| Crystal | Symmetry | System | Theory | Remark | E$_{surf}$ [J m-2] |
|---|---|---|---|---|---|
| MnSi2 | I4/mmm | (001) surface, 3.7 Å film | DFT (LDA) | doubtful: it includes the strain energy of another functional's geometry | 2.49 |
| U$_{2}$Ir$_{2}$In | P4/mbm | (100) surface plane, 3.8 Å slab | CHGNet 0.3.0 (machine-learned potential) | - | 1.06 |
| Hf$_{2}$PtGa$_{2}$ | C2/m | (100) surface plane, 9.0 Å slab | HISS+SOC | doubtful: it includes the strain energy of another functional's geometry | 2.14 |
| Y$_{4}$SnC$_{2}$Bi | P$\bar{6}$m2 | (11$\bar{2}$0) surface plane, 9.0 Å slab | MACE-MPA-0 (machine-learned potential) | - | 1.00 |
| YMn2PN | Cmcm | (100) surface, 3.6 Å film | DFT-HSE06 | doubtful: it includes the strain energy of another functional's geometry | 0.84 |
| CrIrGa2 | Fm-3m | (110) surface, 6.4 Å film | DFT-PBEsol | - | 1.44 |
| BeCdSe$_{2}$ | Pna2$_{1}$ | (010) surface plane, 11.9 Å slab | DFT-HSE06 | - | 0.32 |
| InAlO$_{3}$ | R3c | (11$\bar{2}$0) surface plane, 5.1 Å slab | PBEsol+D3(BJ) | doubtful: it includes the strain energy of another functional's geometry | 1.80 |